Calculated properties

Within LAK, Ca5Au4In (P4/mmm) (remark: doubtful: it includes the strain energy of another functional's geometry) is found to have a formation energy of -0.76 eV/atom. Within HSE06, HfMn2As2 (I4/mmm) is found to have a formation energy of 0.35 eV/atom.